[r²SCAN+rVV10//rev-vdW-DF2] reaction Ir(C2H4)(Cp)* → Ir(C2H4)* + (Cp)* on Ir(211) (remark: this method puts whole depositions too far uphill): reaction energy E_rxn, non-interacting separate adsorbates = -1.07 eV